gas-phase reaction Ti(NMe2)3(OMe) → Ti(NMe2)3 + OMe | PBE0-D3(BJ) (remark: not checked against measurements) | bond dissociation enthalpy at 298 K 414.5 kJ/mol | reaction entropy at 298 K and 1 bar 148 J/(mol K)
the gas-phase reaction ZrCl(OiPr)3 → Zr(OiPr)3 + Cl | PBE0-D3(BJ) (remark: not checked against measurements) | bond dissociation enthalpy at 298 K 504.6 kJ/mol | reaction entropy at 298 K and 1 bar 157 J/(mol K)
gas-phase reaction BiMe2(NH2) → BiMe2 + NH2 | ωB97M(2)//PBE0-D3(BJ) (remark: not checked against measurements) | bond dissociation enthalpy at 298 K 239.8 kJ/mol
the gas-phase reaction Hf(OMe)4(CO) → Hf(OMe)4 + CO | PBE0-D3(BJ) (remark: not checked against measurements) | bond dissociation enthalpy at 298 K 8.0 kJ/mol | reaction entropy at 298 K and 1 bar 85 J/(mol K)